First-principles data

Within GGA-PBEsol, tetragonal VMnIr2 in No. 123 (remark: doubtful) is found to have a density of states N(E) averaged over approximately EF ± 0.2 eV of 0.794 states/eV per atom, a Fermi velocity averaged over the Fermi surface of 4.303 10⁵ m/s, a spin polarization P close to the Fermi level of -34.72 %, a GH of 172.4 GPa, a Young's modulus (Voigt–Reuss–Hill average) of 431.7 GPa and a C11 of 442.0 GPa.

Within GGA-PBEsol, Zr5Cu2Al in I4/mmm is found to have a density of states N(E) averaged over approximately EF ± 0.2 eV of 0.770 states/eV per atom.

Within GGA-PBEsol, Sc3S4 in C2/m (-0.75% biaxial strain in the (010) plane) is found to have a density of states N(E) averaged over approximately EF ± 0.2 eV of 0.278 states/eV per atom, an E_strain of 1.192 meV per atom and a mean in-plane stress (negative in compression) of -1.188 GPa.

rhombohedral CuIn2PtO6 in No. 146 was studied in r²SCAN, where its density of states N(E) averaged over approximately EF ± 0.2 eV equals 0.389 states/eV per atom, its spin polarization P close to the Fermi level equals -100 % and its largest atomic spin magnetic moment equals 0.605 μ_B.

Within GGA-PBEsol, orthorhombic Nb2Ru5Al in No. 47 (at the lattice parameters of Nb2Ru5Co) is found to have a density of states N(E) averaged over approximately EF ± 0.2 eV of 0.913 states/eV per atom.

monoclinic MoMnSe4 in No. 12 was studied in r2SCAN+rVV10, where its density of states N(E) averaged over approximately EF ± 0.2 eV equals 0.511 states/eV per atom, its spin polarization P close to the Fermi level equals 11.65 % and its largest atomic spin magnetic moment equals 3.314 μ_B.

tetragonal Ag8Cd in No. 139 was studied in GGA-PBEsol, where its density of states N(E) averaged over approximately EF ± 0.2 eV equals 0.277 states/eV per atom.

TmInTe2 in R-3m was studied in GGA-PBEsol, where its density of states N(E) averaged over approximately EF ± 0.2 eV equals 2.713 states/eV per atom, its Fermi velocity averaged over the Fermi surface equals 0.715 10⁵ m/s, its spin polarization P close to the Fermi level equals -85.12 % and its largest atomic spin magnetic moment equals 1.394 μ_B.